Simulation summary

Compound	Space group	Case	Functional	Remark	Electron affinity [eV]
BiSbSe2Te	R3m, No. 160	two-dimensional crystal, number of layers: 2	r²SCAN+D3(BJ)	doubtful	4.69
diaspore (HAlO2)	Pnma	(110) surface, 4.1 Å film	GGA-PBE	-	2.64
WMoS4	-	two-dimensional crystal	GGA-PBE	-	4.00
GaInS2	P63mc, No. 186	two-dimensional crystal, 1-layer-thick film	r²SCAN+D3(BJ)	doubtful	4.38
chalcopyrite GaCuS2	-	(110) slab, 7.5-Å-thick slab	r²SCAN	-	3.69
Bi2Sb4Se6Te3	C2/m	sheet, 1 layer	PBEsol+D3(BJ)	-	4.52
Sb4SeTe5	-	neutral vacancy on the Te sublattice (site 1 of 3) in a sheet, 20-atom supercell	r²SCAN+D4	doubtful	4.22
diamond-cubic Ge	Fd-3m	(111) surface, 16.4 Å film, hydrogen-capped	GGA-PBEsol	-	4.05
ZnHgS2	P3m1, No. 156	(11-20) slab, 7.9-Å-thick slab	HSE06@PBE	-	4.07
RbCsI2	R-3m, No. 166	(11-20) slab, 10.8-Å-thick slab	GGA-PBE	-	1.79
Si7C	-	sheet	GGA-PBEsol	-	4.72
In4Se3	Pnnm, No. 58	(110) slab, 9.3-Å-thick slab	DFT-LDA	-	4.68